When cerium-doped HfO2 in the polar Pca2_1 phase, Ce on 12.5% of cation sites ((111) film, +2% biaxial strain, Hf28Ce4O64 SQS cell, homogeneous polarization switching via Pbcm with O crossing the cation planes) is calculated with r2SCAN+rVV10, the mean anion travel with respect to the cation sublattice is 0.793 Å and the effective charge of an anion over its travel is -2.05 e.
When polar Pca2₁ Hf0.5Zr0.5O2 containing Sc on 12.5% of cation sites together with compensating O-site vacancies on 3.12% of O sites ((001) film, -2% biaxial strain, Hf14Zr14Sc4O62 SQS cell, homogeneous polarization switching via Pbcm with O crossing the cation planes) is calculated with r2SCAN+rVV10 (remark: the polar phase is strongly distorted), the mean anion travel with respect to the cation sublattice is 0.802 Å and the effective charge of an anion over its travel is -1.97 e.
We ran r2SCAN+rVV10 on Pca2₁ HfO2:N (3.12% anion-site substitution, 1.56% of O sites vacant for charge compensation) ((001) film, -2% biaxial strain, Hf32O61N2 supercell, uniform switching with polar and spacer layers exchanging roles) and found that its mean anion travel with respect to the cation sublattice is 0.577 Å and its effective charge of an anion over its travel is -2.05 e.
We ran r2SCAN+rVV10 on polar orthorhombic (Pca21) HfO2 with N on 1.56% of the anion sites and H on 1.56% of the anion sites (stress-free, Hf32O62NH cell, uniform polarization reversal with oxygen crossing the cation planes, through Pbcm) and found that its mean anion travel with respect to the cation sublattice is 0.694 Å and its effective charge of an anion over its travel is -2.01 e.
When polar orthorhombic Hf0.5Zr0.5O2 (space group Pca2₁) ((011) film, +3% biaxial strain, Hf16Zr16O64 SQS cell, homogeneous polarization switching via the tetragonal phase) is calculated with r2SCAN+rVV10 (remark: the tetragonal structure is distorted), the mean anion travel with respect to the cation sublattice is 0.497 Å and the effective charge of an anion over its travel is -1.91 e.
When polar orthorhombic (Pca21) HfO2 with Sr on 3.12% of the cation sites and Nb on 6.25% of the cation sites (stress-free, one quasi-random Hf29Nb2SrO64 cell, uniform polarization reversal with the polar and spacer layers swapping roles) is calculated with r2SCAN+rVV10, the mean anion travel with respect to the cation sublattice is 0.575 Å and the effective charge of an anion over its travel is -1.96 e.
When polar Pca2₁ Hf0.5Zr0.5O2 containing Ba on 3.12% of cation sites together with compensating O-site vacancies on 1.56% of O sites ((001) film, +3% biaxial strain, Zr16Hf15BaO63 SQS cell, homogeneous polarization switching via Pbcm with O crossing the cation planes) is calculated with r2SCAN+rVV10, the mean anion travel with respect to the cation sublattice is 0.757 Å and the effective charge of an anion over its travel is -2.12 e.
When wurtzite ZnO with 4.17% Na and 4.17% Ga on the cation sublattice (0 GPa, one Zn44Na2Ga2O48 quasirandom supercell, spatially uniform +P to −P switching through P6_3/mmc) is calculated with r2SCAN+rVV10, the mean anion travel with respect to the cation sublattice is 1.248 Å and the effective charge of an anion over its travel is -2.00 e.